We ran r2SCAN+D3(BJ) on I substituting for Br (site 2 of 2) in Te2Br [Pnma] (1 in 16) and found that its substitutional energy is 0.29 eV.
When a tungsten atom occupying a chromium lattice site (W_Cr) in tetragonal barium chromate [No. 88] (sublattice concentration 1/10) is calculated with HSE06 (remark: doubtful: two programs disagree under PBEsol), the substitutional energy is -2.64 eV.